Simulation summary

Calculations on the etch step *HfF5 + HF(g) → *HfF5-F + H (on 1 O) (HF splitting its H-F bond) on amorphous HfO$_{2}$ with 6.7×10¹⁴ F atoms/cm² (at a site where one Hf atom starts bonded to F at 1.89, F at 2.06, F at 2.09, F at 2.15, F at 2.16, O at 1.96 Å, 1.19 nm² cell) with r2SCAN+rVV10 (remark: one patch of a glass that a learned potential made; one site of one small amorphous model; the surface is metastable, as it has a lower form) yield a length of the new Hf-F bond in the product of 1.93 Å.

Calculations on a surface Si atom (bonded to 3 O, and to C of the adsorbate; 1.4 Å below the adsorbate-free surface's top heavy atom) beside reacted CF2 (turned into CF3 (with F from the slab, on Si)) on F-covered α-cristobalite SiO$_{2}$(101) (F coverage = 4.9 nm⁻²) (areal coverage of 0.61 per square nanometer) with r2SCAN+rVV10 (remark: other products may be lower) yield a shortest bond length Si-O of 1.61 Å, a longest bond length Si-O of 1.62 Å and a bond length Si-C (to the adsorbate) of 1.91 Å.